Computed values

HSEsol gives a (001) thin film of Sc₆Ag₅Sn (about 7 Å thick ({110} on the underlying cubic axes), with Cd for the outermost Ag) a density of states within about 0.2 eV of the Fermi energy of 0.763 states/eV per atom.

MACE-MPA-0 (machine-learned potential) gives a substitutional Sb impurity at the P site in AgCu₂PS₄ [Pmn2₁] (1 in 4) a ΔE_sub of 0.70 eV.

DFT (LDA) predicts that a substitutional Na impurity at the W site (site 2 of 2) in monoclinic WO₃ [P2₁/c] (1 in 8) (remark: doubtful: the moment doesn't fit the electron count, so bands are partly filled on this k-mesh) has a calculated max. energy gap near E_F of 0.506 eV and a calculated HOMO-LUMO energy gap ΔE_HL of 0.000 eV. As measured, WO3 (P21/c) has a band gap of 2.6 eV (n-type).

GAM gives Se substituting for S in Ca2SCl2 [R-3m] (1 in 7) a calculated max. energy gap near E_F of 3.728 eV and a calculated HOMO-LUMO energy gap ΔE_HL of 3.728 eV.

DFT-PBEsol gives Y₂Pd₆B [R3̄m] a density of states within about 0.2 eV of the Fermi energy of 0.438 states/eV per atom.

DFT-PBEsol predicts that Mg₄CdHgZn₂Se₈ [Pm] has an electron effective mass m* of 0.11 m₀.

hybrid DFT (HSE06) predicts that As substituting for Se in CsHg2InSe4 [I222] (1 in 16) has a lattice parameter a of 6.890 Å, a b lattice parameter of 8.694 Å, a c of 9.637 Å, an average distance from the impurity site to the 2 nearest atoms of 2.576 Å and a ΔV/V (per-atom volumes) of 0.229 %.

HSE12s+SOC predicts that Cu₂HfS₃(100) [P2₁/m] (6.0 Å film) has a calculated E_g of 1.83 eV.